DFT results

With HSE06 hybrid DFT, we obtain for an As dangling bond (backed by two Ga and one In) with added H near the interface of Al2O3 on In0.5Ga0.5As(110) (0.6 Å into the In0.5Ga0.5As from interface 1, the upper (110) face of In0.5Ga0.5As against Al2O3) (remark: one site in one model; the defect moves or rebonds away from this site; a lower structure may be missing; not checked against measurements) a passivation reaction energy (negative if exothermic) exchanging atoms with H2 molecules (Fermi level at mid-gap of In0.5Ga0.5As) of 0.38 eV.
With HSE06 hybrid DFT, we obtain for an O vacancy with added 2 H near the interface of amorphous Al2O3 on amorphous InGa3Zn2O8 (0.3 Å into the amorphous InGa3Zn2O8 from interface 1) (remark: one site in one model; includes a wider rearrangement of the stack; a lower structure may be missing; the passivant doesn't stay bonded at the defect; a nearby site is lower; a lower state of another sort isn't counted; an unsure charge correction; its depth differs with its charge; not checked against measurements) a passivation reaction energy (negative if exothermic) exchanging atoms with H2 molecules (Fermi level at mid-gap of amorphous InGa3Zn2O8) of -1.61 eV.
Calculations on oxygen vacancy with 2 incorporated hydrogen atoms near the interface of amorphous SiO2 on amorphous InGaZnO4 (2.2 Å into the amorphous InGaZnO4 from interface 1) with HISS (remark: one site in one model; a lower structure may be missing; the passivant doesn't stay bonded at the defect; includes a wider rearrangement of the stack; an unsure charge correction; not checked against measurements) yield a passivation reaction energy (negative if exothermic) exchanging atoms with H2 molecules (Fermi level at mid-gap of amorphous InGaZnO4) of -4.37 eV.
Calculations on O-deficient site (V_O) with added H close to the a-Al2O3/a-InGaZn4O7 interface (1.0 Å into the amorphous InGaZn4O7 from interface 1) with HISS (remark: one site in one model; a lower structure may be missing; the passivant doesn't stay bonded at the defect; includes a wider rearrangement of the stack; its depth differs with its charge; not checked against measurements) yield a passivation reaction energy (negative if exothermic) exchanging atoms with H2 molecules (Fermi level at mid-gap of amorphous InGaZn4O7) of -1.29 eV.
With HSE06 hybrid DFT, we obtain for Hf_In with added H near the a-HfO2/a-In3GaZn2O8 interface (3.1 Å into the amorphous In3GaZn2O8 from interface 1) (remark: one site in one model; not checked against measurements) a passivation reaction energy (negative if exothermic) exchanging atoms with H2 molecules (Fermi level at mid-gap of amorphous In3GaZn2O8) of -1.33 eV.
With HSE06 hybrid DFT, we obtain for Al_Ga with added H near the a-HfO2/a-InGaZnO4 interface (1.0 Å into the amorphous InGaZnO4 from interface 1) (remark: one site in one model; not checked against measurements) a passivation reaction energy (negative if exothermic) exchanging atoms with H2 molecules (Fermi level at mid-gap of amorphous InGaZnO4) of -2.62 eV.
Calculations on an N vacancy with added 2 H near the interface of Si3N4 on Si(001) (0.1 Å into the Si from interface 1) with r2SCAN meta-GGA (remark: one site in one model; not checked against measurements) yield a passivation reaction energy (negative if exothermic) exchanging atoms with H2 molecules (Fermi level at mid-gap of Si) of -1.56 eV.
With HISS, we obtain for oxygen vacancy with 2 incorporated hydrogen atoms near the interface of amorphous HfO2 on amorphous InGa3Zn2O8 (6.3 Å into the amorphous InGa3Zn2O8 from interface 1) (remark: one site in one model; a nearby site is lower; a lower state of another sort isn't counted; a lower structure may be missing; the passivant doesn't stay bonded at the defect; the defect moves or rebonds away from this site; includes a wider rearrangement of the stack; not checked against measurements) a passivation reaction energy (negative if exothermic) exchanging atoms with H2 molecules (Fermi level at mid-gap of amorphous InGa3Zn2O8) of -4.18 eV.
Calculations on a regular C-C bond with added H near the interface of SiO2 on the polar faces of 4H-SiC (model 4) (1.1 Å into the 4H-SiC from interface 1, the Si face, (0001), of 4H-SiC against SiO2) with HISS (remark: one site in one model; the passivant doesn't stay bonded at the defect; the defect moves or rebonds away from this site; not checked against measurements) yield a passivation reaction energy (negative if exothermic) exchanging atoms with H2 molecules (Fermi level at mid-gap of 4H-SiC) of 0.68 eV.
Calculations on a regular Si-Si bond with added 2 H near the interface of nitrided SiO2 on Si(001) (1.2 Å into the Si from interface 1) with HISS (remark: one site in one model; not checked against measurements) yield a passivation reaction energy (negative if exothermic) exchanging atoms with H2 molecules (Fermi level at mid-gap of Si) of -0.34 eV.
Calculations on a Ga dangling bond (backed by three N) with added H near the interface of Al2O3 on Al0.25Ga0.75N(0001) (0.8 Å into the Al0.25Ga0.75N from interface 1, the Ga face, (0001), of Al0.25Ga0.75N against Al2O3) with HISS (remark: one site in one model; a lower structure may be missing; not checked against measurements) yield a passivation reaction energy (negative if exothermic) exchanging atoms with H2 molecules (Fermi level at mid-gap of Al0.25Ga0.75N) of 0.09 eV.
Calculations on a Si dangling bond (backed by two Si and one O) with added H near the interface of La-doped HfO2/SiO2 on Si(001) (0.4 Å into the Si from interface 4, the lower (001) face of Si against SiO2) with HISS (remark: one site in one model; a lower structure may be missing; the same calculation in HSE06 missed its lab check) yield a passivation reaction energy (negative if exothermic) exchanging atoms with H2 molecules (Fermi level at mid-gap of Si) of -1.45 eV.